First-principles data

Formula, Symmetry, Theory, E_form [eV per atom]
Ti4Sc3Mn5O16, "Pm, No. 6", r2SCAN, -2.92
scheelite-type scandium vanadate, "I4_1/a, No. 88", HSE06, -2.96
TiCuNaO3, "C2/m, No. 12", r2SCAN, -2.25
Ga4CuLi3S8, "P-4, No. 81", r2SCAN, -1.07
ZrPdO4, "P2/c, No. 13", r2SCAN, -2.00
Ir5Co19, "P-6m2, No. 187", r2SCAN, 0.02
ZnBeSi2As4, "P222_1, No. 17", r2SCAN, -0.27
ZnPSe2S, "C2/m, No. 12", HSE06, -0.43